adsorbate-free Cu (111) facet, surface Cu atom (bonded to 9 Cu, and to Mo of the adsorbate; 0.1 Å below the adsorbate-free surface's top heavy atom; one of 2 alike) beside the adsorbed product of the step MoCl3* → MoCl2* + Cl* (earlier: MoCl5 dissociates at its bond to Cl, then the fragment gives Cl to the face), coverage 1.14 × 10¹⁴ cm⁻²
functional: PBEsol ΔSCF on r²SCAN+rVV10 geometries
remark: its lab check passed, but had no case like this; the product may have lower forms
Cu 2p3/2 BE (vs. E$_F$, one-point calibration to experiment): 932.84 eV
Cu 2p3/2 chemical shift referenced to the substrate's own Cu 2p3/2 line: 0.03 eV